First-principles data

According to PBEsol on HSE06 geometries, a F–Sc defect pair (F_O–Sc_Zr) in monoclinic ZrO2 (P21/c) (charge +1, spin 1/2, on the O site with 3 Zr at a mean 2.09 Å, about C1 symmetry, nucleus: Zr with 7 O at 2.05 to 2.24 Å, 2.19 Å from the atom with the most spin) (remark: the isotropic part lacks core polarization) has a Zr-91 spin-dipolar hyperfine constant A_dip (A∥ = A_iso + 2A_dip) of 0.29 MHz.
According to PBEsol on HSE06 geometries, a Ge dangling bond (backed by three Ge) with N in place of the Ge (charge 0; 1.1 Å into the Ge from the interface; nearest its centre are N at 0.0 Å, Ge at 1.9 Å and Ge at 1.9 Å) in a stack of Al2O3/Ge(001) interface (remark: atoms' shifts narrowly missed their lab check; one small model of the interface) has a defect-induced initial-state ΔEB(Ge 2p) for one atom at a distance of 3.6 Å from the defect center of 0.09 eV, a defect-induced initial-state ΔEB(O 1s) for one atom at a distance of 3.6 Å from the defect center of -0.28 eV, a defect-induced initial-state ΔEB(Al 2p) for one atom at a distance of 3.7 Å from the defect center of -0.10 eV, an initial-state ΔBE(Ge 2p) due to the defect (single atom, lower ΔBE of 2 site types 3.7 Å from defect center) of -0.13 eV, a defect-induced Ge 2p core-level binding energy shift (initial-state approximation, single atom at 3.7 Å from the defect centre, higher-valued of 2 groups there) of -0.04 eV and a defect-induced initial-state ΔEB(Ge 2p) for one atom at a distance of 3.9 Å from the defect center of -0.01 eV.
At the r²SCAN + T-matrix and Boltzmann transport level, a N interstitial defect in 4H-SiC (polytype 4H, defect charge -1, defect conc. 1E20/cm3, excl. free-carrier scattering) (remark: this method missed its lab check on dopants that give free carriers; the defect's scattering is probably a little low) shows an in-plane (⊥ c) lattice thermal conductivity at 300 K of 195 W/m·K and a lattice thermal conductivity along the c axis at 300 K of 177 W/m·K.
At the harmonic transition-state theory on rev-vdW-DF2 level, the reaction Al(N(CH3)2)2(Cp)* → Al(N(CH3)2)(Cp)* + N(CH3)2* on Al/Cu-terminated η2-CuAl(001) (axes b < c < a) (remark: this method missed its lab check on barriers) shows a log₁₀(k_−1/s⁻¹), reverse step, per site with θ = 1 for each reacting adsorbate, T = 300 °C of 8.5 and a log10 of the reactive sticking coefficient at 300 °C of 0.0.
According to r²SCAN+rVV10, OH-terminated a-HfO2 (6.7 OH/nm² before exposure) after taking up 1.7 HCl/nm² (1.20 nm² surface cell) (remark: a rebuilt layer, which a real surface needn't reach; one patch of a glass that a learned potential made) has a broken backbonds per supercell of 4.
At the DD-PBE0 on HSE06 geometries level, an In–Mg defect pair (In_Ga–Mg_Ga) in monoclinic Ga2O3 (charge 0, spin 1/2, on the Ga site with 6 O at a mean 2.00 Å and the Ga site with 6 O at a mean 2.00 Å, about C1 symmetry, nucleus: O with 3 Ga at 1.85 to 1.93 Å, 2.75 Å from the atom with the most spin) shows a ¹⁷O hyperfine coupling (Axx + Ayy + Azz)/3 of -5.57 MHz, a ¹⁷O anisotropic HFCC A_aniso (A∥ = A_iso + 2A_aniso) of -5.73 MHz, a quadrupolar coupling constant χ of oxygen-17 of 6.59 MHz and a net unpaired spin inside the atomic Voronoi polyhedron of 0.030 electrons.
At the r²SCAN+rVV10 level, a C atom (bonded to H and 2 C; one of 3 alike) of adsorbed InCp (with a ligand detached from its metal) on bare a-InGaZnO4 (0.86 nm⁻² coverage) (remark: one small patch, and a learned potential made the glass; partly dissociated, with a bond stretched by over 18%) shows a bonded C–H distance of 1.08 Å, a smallest bond length d(C–C) of 1.38 Å, a C-C bond length (max) of 1.45 Å and a vertical position with respect to the top non-H surface atom prior to adsorption of 0.7 Å.
According to ωB97M-V//ωB97X-D3(BJ), the gas-phase dissociative electron attachment e⁻ + Hf(OMe)4(OMe2) → Hf(OMe)3(OMe2)⁻ (as loosely held pieces) + OCH3 (remark: not checked against measurements) has a thermodynamic energy threshold E_thr at 0 K of 5.01 eV.
According to optB86b-vdW on r²SCAN geometries, vacancy-mediated migration of Nb in HfC (Fm-3m) (substitutional on the Hf site, paired with a Hf vacancy, chemical potentials limited by the elemental phases or spontaneous vacancy formation, competing compounds neglected) (remark: the same calculation in r2SCAN missed its lab check; diffusion in real samples may be far faster) has a diffusion activation energy at the equilibrium vacancy concentration under Hf-rich conditions of 14.28 eV and a diffusion activation energy at the equilibrium vacancy concentration under C-rich conditions of 12.86 eV.
According to r2SCAN meta-GGA, a Zn atom (with a share of the trapped electrons; neighbours O at 2.00, 2.06 and 2.12 Å; nearest metal Ga at 2.55 Å; 2.35 Å from the defect) at interstitial H (charge -1; as a hydroxyl; nearest metals Ga at 2.3 Å, Zn at 2.3 Å, Zn at 2.6 Å, Zn at 2.7 Å and Zn at 2.8 Å) in amorphous phase of In-Ga-Zn-O with 1:3:6 cation stoichiometry (remark: such values missed their lab check; a learned potential made the glass; metals trap two of the electrons, and in HSE06 such forms are almost never as stable as charge +1) has an electric quadrupole interaction constant C_Q(⁶⁷Zn) of -20.8 MHz and a quadrupolar asymmetry parameter ηQ of 0.46.
According to rev-vdW-DF2, an ordered monolayer of the alcohol C10H5F17O (R-OH → RO* + ½ H2, R = 1H,1H,2H,2H-perfluorodecyl) on bare Mo(110) (2.38 molecules per nm², 1 per cell) (remark: not checked against measurements) has a ΔE_rxn per molecule (vs uncoated surface + gas, negative if favourable) of -2.35 eV, an areal reaction energy ΔE/A (uncoated surface and gas as reference, ΔE < 0 favorable) of -5.6 eV/nm² and a work function of the bare surface of 4.84 eV.
At the DD-PBE0 on r²SCAN geometries level, an additional molybdenum atom in the amorphous TeO2 matrix (charge +6, Fermi level at the gap centre, ⟨lowest-energy site⟩ averaged over the simulation cells) (remark: not checked against measurements; a learned potential made the glass) shows a solution energy (atomic Mo reference) of -5.94 eV.
According to r²SCAN+rVV10, the reaction Si-CH3 + HBr → Si-Br + CH4 of one molecule with one Si-CH3 bond in carbon-doped oxide (SiCOH) with one CH3 per Si (amorphous Si22C22O33H66 model) (site selected as typical, Si–C distance 1.84 Å, first shell of 3 O and 1 C for the attacked Si, 3 H and 1 Si for the leaving C, Si–C–neighbor angles 109°, 112°, 112°) (remark: not checked against measurements; the glass is a bond-switching model) has a ΔE(free molecule + empty glass → pre-reaction complex) of -0.48 eV.
According to r²SCAN+rVV10, the removal of one surface atom as H2O(g) on rearranged form of fluorinated α-Al2O3(1-102), with terminal F and bridging F, after adsorbing 3.3 HF per nm² (1.22 nm² surface cell) (remark: not checked against measurements; a rebuilt layer, which a real surface needn't reach; an upper bound) has an E_removal (easiest site found, any ligands from the surface) of 2.99 eV.
According to r²SCAN+rVV10, a Co atom (in CoHO2; bonded to O, and to 2 O of the surface) of the adsorbed product of the step O-Co(C5H5)* + H2O2 → O-Co(OOH)* + CpH (earlier: CoCp2 binds at O-H and loses Cp as CpH) on α-cristobalite SiO2(101) surface with 4.9 single silanol groups per nm² (0.61 nm⁻² coverage) (remark: the product may have lower forms) has a bonded Co–O distance of 1.81 Å, a smallest r(Co–O) to a substrate atom of 1.82 Å, a distance from Co to the farthest surface O atom bonded to it of 2.13 Å and a vertical position with respect to the top non-H surface atom prior to adsorption of 0.4 Å.
At the HSE06 on r²SCAN+rVV10 geometries level, an AbbA CbA ZrSSe/GaSe bilayer, ZrSSe on top with its Se plane facing GaSe, then Zr, then S (stacking notation starts at the bottom, capitals mark anions, common in-plane lattice imposed on the layers) (remark: not checked against measurements) shows a VBM energy at 0.18 of the way from Γ to K, with the vacuum level above the slab set to zero of -6.158 eV, a fraction of the VBM state localized on layer 1 from the bottom of 86 %, a fraction of the VBM state localized on layer 2 from the bottom of 14 %, an E_CBM(M) − E_vac (top side) of -4.963 eV, a proportion of the conduction-band-edge state localised in layer 1 from the bottom of 1 % and a proportion of the conduction-band-edge state localised in layer 2 from the bottom of 99 %.